monoclinic cesium lithium cadmium chloride Cs2Li2CdCl6 (C2/m) by HSE06 → theoretical bandgap energy 5.27 eV
NiZnSn (P4/nmm) by HSE06 → theoretical bandgap energy 0.00 eV
orthorhombic NbC2H6SeCl5 (Cmc2_1) by HSE06 → theoretical bandgap energy 2.59 eV
orthorhombic Sb3As (Pmm2) by HSE06 → theoretical bandgap energy 0.00 eV
monoclinic (NH4)2HAsO4 (P2_1/c) by HSE06 → theoretical bandgap energy 6.10 eV
Cs2NaNdBr6 (Fm-3m) by HSE06 (remark: 4f levels left out) → theoretical bandgap energy 5.30 eV
monoclinic rubidium indium sulfide Rb3InS3 (C2/m) by HSE06 → theoretical bandgap energy 3.41 eV
B20 osmium monosilicide by HSE06 → theoretical bandgap energy 1.14 eV [observed: band gap = 0.34 eV (cubic)]
Hg(ClO3)(OH) (Pbcm) by r2SCAN+rVV10 → theoretical bandgap energy 3.22 eV
orthorhombic Nd3NS3 (Pnma) by HSE06 (remark: 4f levels left out) → theoretical bandgap energy 2.02 eV
orthorhombic lanthanum molybdenum oxide LaMoO4 (Cmcm) by HSE06 → theoretical bandgap energy 1.90 eV
monoclinic barium bismuth oxide Ba2Bi2O5 (P2_1/c) by GW (G₀W₀@r2SCAN) → theoretical bandgap energy 3.35 eV
tetragonal barium platinum tin silicide BaPtSn2Si (I4mm) by HSE06 → theoretical bandgap energy 0.00 eV
rhombohedral potassium cerium bismuth sulfide K3CeBi3S8 (R-3m) by HSE06 → theoretical bandgap energy 2.24 eV
orthorhombic intermetallic Sr2MgAu2Zn (Ibam) by r2SCAN → theoretical bandgap energy 0.00 eV
tetragonal magnesium iron niobium oxide Mg30FeNbO32 (P4/mmm) by HSE06 → theoretical bandgap energy 2.13 eV